{"formula": "Ni in place of one Nb atom 0.7 Å below the Si-terminated NbSi2(10-12) surface", "xc": "rev-vdW-DF2", "remark": "this method missed its lab check on pure metals", "substitution energy (Ni taken from ferromagnetic solid Ni, Nb returned to solid Nb) [eV]": 0.79, "segregation energy (from the like site 4.1 Å deep, negative if this site is favored) [eV]": -1.57}
{"formula": "4H-SiC", "sg": "P63mc", "case": "vacancy of C, on the quasi-cubic site of C, net spin 0 μB at charge 0 and 1 μB at charge -1", "xc": "HISS", "remark": "one charge is never the lowest (negative U); this method missed its lab check", "transition level above valence band (0/-1) [eV]": 3.14, "transition level below conduction band (0/-1) [eV]": 0.54}
{"formula": "D0a TaNi3", "case": "r2SCAN structure, axes a < c < b", "xc": "LAK + Boltzmann transport with a constant relaxation time", "remark": "the same calculation in r2SCAN missed its lab check on Hall coefficients for a constant mean free path; so anisotropic that a polycrystal's value can lie far from the mean", "ordinary weak-field Hall coefficient at 295 K (negative if electron-like) (field along a) [×10⁻¹⁰ m³/C]": 7.27, "ordinary weak-field Hall coefficient at 295 K (negative if electron-like) (field along b) [×10⁻¹⁰ m³/C]": 1.97, "ordinary weak-field Hall coefficient at 295 K (negative if electron-like) (field along c) [×10⁻¹⁰ m³/C]": 2.41, "ordinary weak-field Hall coefficient at 295 K (negative if electron-like) (averaged over directions) [×10⁻¹⁰ m³/C]": 3.88}
{"formula": "clean α-Al2O3(0001)", "case": "surface Al atom (bonded to 3 O, and to O of the adsorbate; 0.2 Å above the adsorbate-free surface's top heavy atom) beside reacted SiMe3(OH) (split into C2H7OSi (on Al and O) and CH3 (on Al)), coverage 0.73 per nm²", "xc": "PBEsol ΔSCF on r2SCAN+rVV10 geometries", "remark": "its lab check passed, but had no case like this; its calibration, in a metal, may not carry over; other products may be lower", "core-level Al 2p3/2 binding energy (from the vacuum level of the adsorbate-free surface, calibrated to one measured line) [eV]": 78.53}